Calculated properties

DFT-r2SCAN run on O vacancy with 2 neighboring O replaced by 2 N, near the a-Al2O3/a-InGaZnO4 interface, 0.2 Å deep in a-InGaZnO4, measured from interface 1 (remark: one site in one model; a metastable level in HSE06; the same calculation in HSE06 missed its lab check) finished: (+1/0) charge transition level above the VBM of amorphous InGaZnO4 = 1.02 eV
HISS run on H_i near the amorphous SiO2/amorphous InGaZnO4 interface, model 2, 0.9 Å from interface 2 in a-SiO2, bonded to 1 O for q = +1 and to 1 Zn for q = -1 (remark: one site in one model; a metastable level in HSE06; the same calculation in HSE06 missed its lab check) finished: (0/-1) charge transition level above the VBM of amorphous InGaZnO4 = 2.12 eV